DFT results

r²SCAN+rVV10 predicts that SrTiO3(001) (tetragonal, TiO2-terminated), bare before adsorption of 5.0 HCl per nm² (cell area 1.21 nm²) (remark: a rebuilt layer, which a real surface needn't reach; from a provisional projection) has a mean ICOHP for Cl-Ti pairs where the added Cl binds to 1 Ti of -3.94 eV and a mean ICOBI per Cl–Ti bond, added Cl with 1 Ti neighbors of 0.75.

r²SCAN on HSE06 geometries predicts that Sc replacing Hf adjacent to Mg replacing Hf in hafnium(IV) oxide (Pca2_1) (spin-1/2 center with charge 0 and roughly C1 symmetry) (remark: a lower, rearranged state exists; the electron may be partly the host's own) has a total net spin on hafnium atoms of -0.03 electrons, a total net spin on magnesium atoms of 0.00 electrons, a total net spin on oxygen atoms of 1.03 electrons and a total net spin on scandium atoms of 0.00 electrons.

PBE0-D3(BJ)/SMD//B3LYP-D4 predicts that the aqueous reaction SiHF3 + NH2OH → SiF3(ONH2) + H2 (undissociated molecules at 1 mol/L in pure water, no explicit solvent) (remark: checked against only a few measurements) has a change in Gibbs energy on reaction at 25 °C of -59.1 kJ/mol.

PBEsol ΔSCF on r²SCAN+rVV10 geometries predicts that an O atom (in C3H9O5Si; bonded to O and C) of the adsorbed product of the step O-SiMe(OMe)2* + O3 → O-Si(OMe)2(OOOMe)* (earlier: SiMe(OMe)3 binds at O-H and loses OMe as MeOH) on α-cristobalite SiO2 (101) with silanol number α_OH = 4.9 nm⁻² (single silanols) (areal coverage of 0.61 per square nanometer) (remark: not checked against measurements; the product may have lower forms; less sure, as electrons probably drifted into a level that the hole pulls down) has a chemical shift ΔE_b of the oxygen 1s binding energy relative to oxygen bonded to oxygen in O3 vapour of -1.71 eV.